Simulation summary

Fe4Co (space group Fmmm), (010) facet, slab thickness = 7.9 Å | optB88-vdW | D(E) averaged from about 0.2 eV below to about 0.2 eV above EF 1.058 states/eV per atom | spin polarisation of the electronic states near the Fermi level -18.29 % | highest spin moment of any atom 2.707 Bohr magnetons